Ga2TeSe (space group P-6m2) / PBE+D3(BJ) / energy of formation: -0.40 eV per atom
Nb$_2$ScCsO$_7$ (space group P4/mmm) / r2SCAN / energy of formation: -2.87 eV per atom
MoNbCN (space group P3m1) / MACE-MPA-0 (machine-learned potential) / energy of formation: -0.40 eV per atom
TiHfCaSrO$_6$ (space group F$\bar{4}$3m) / PW91 (remark: doubtful: it includes the strain energy of another functional's geometry) / energy of formation: -3.33 eV per atom
HfNbO4 (space group P-4m2, tetragonal) / r2SCAN (remark: doubtful: it includes the strain energy of another functional's geometry) / energy of formation: -3.23 eV per atom
BaSrSbCl (space group P4/mmm) / PBEsol / energy of formation: -1.60 eV per atom
GeSn$_2$S$_3$Se$_3$ (space group Cm) / r²SCAN+rVV10 / energy of formation: -0.39 eV per atom
NbTi$_3$Si$_8$ (space group Amm2) / r2SCAN / energy of formation: -0.51 eV per atom
CoIrRuW (space group Pmmm) / PBEsol / energy of formation: -0.16 eV per atom
Pt$_3$Fe$_2$ (space group R$\bar{3}$m), ferromagnetic / r²SCAN+rVV10 (remark: doubtful: it includes the strain energy of another functional's geometry) / energy of formation: 0.00 eV per atom
AlCoNa$_2$F$_7$ (space group Imma) / PBE+U / energy of formation: -3.18 eV per atom
AlLaP$_2$ (space group P3m1) / PBEsol / energy of formation: -0.59 eV per atom
VMgPBr (space group Pmm2) / PBE (remark: doubtful: it includes the strain energy of another functional's geometry) / energy of formation: -0.37 eV per atom
Co$_2$OS (space group R$\bar{3}$m), ferromagnetic / r2SCAN (remark: doubtful: it includes the strain energy of another functional's geometry) / energy of formation: -0.41 eV per atom
FeSr$_2$I$_6$ (space group Fm$\bar{3}$m) / LDA / energy of formation: -1.32 eV per atom
NbBiBa$_2$O$_6$ (space group Pmm2) / r2SCAN (remark: doubtful: it includes the strain energy of another functional's geometry) / energy of formation: -2.57 eV per atom
MoWS$_2$Se$_2$ (space group P3m1) / PBE (remark: doubtful: it includes the strain energy of another functional's geometry) / energy of formation: -0.73 eV per atom
In2PAs (space group Pmn21) / PBEsol / energy of formation: -0.19 eV per atom
Al$_3$Ga$_4$As$_7$ (space group Cm), Cm-ordered, unlike-pair fraction 48% / MACE-MPA-0 (machine-learned potential) / energy of formation: -0.41 eV per atom
WMo3N4 (space group P-3m1) / PBE (remark: doubtful: it includes the strain energy of another functional's geometry) / energy of formation: -0.33 eV per atom
SnTiMg$_2$O$_6$ (space group R3) / PBE / energy of formation: -2.51 eV per atom
HfZrN2 (space group P-6m2), P-6m2 order with 17% unlike pairs / PBE / energy of formation: -1.71 eV per atom
ZrTaSi2 (space group R-3m) / LDA / energy of formation: -0.44 eV per atom
AuNiSnBi (space group P3m1) / PBEsol / energy of formation: -0.15 eV per atom
TiSiO$_4$ (space group P6$_3$mc) / rSCAN (remark: doubtful: it includes the strain energy of another functional's geometry) / energy of formation: -3.12 eV per atom
HfSO$_5$ (space group Pnma) / SevenNet-0 (machine-learned potential) / energy of formation: -2.34 eV per atom
MoHfN$_2$ (space group P$\bar{6}$m2) / optB88-vdW / energy of formation: -1.29 eV per atom
moissanite-6H (SiC), initial space group P63mc / LAK (remark: doubtful: it includes the strain energy of another functional's geometry) / energy of formation: -0.30 eV per atom [experimental value: formation enthalpy -65.2 kJ/mol (6H, 298 K)]
Pb$_2$NaRbF$_6$ (space group P4/mmm) / revPBE+D3(BJ) (remark: doubtful: it includes the strain energy of another functional's geometry) / energy of formation: -2.30 eV per atom
WHfCN (space group P3m1) / LAK (remark: doubtful: it includes the strain energy of another functional's geometry) / energy of formation: -0.65 eV per atom
Zn$_2$Mn$_3$Cr$_3$C$_2$ (space group P$\bar{4}$m2) / PBEsol (remark: doubtful) / energy of formation: 0.05 eV per atom
AlB$_7$N$_6$Sb$_2$ (space group Pm) / optB88-vdW / energy of formation: -0.57 eV per atom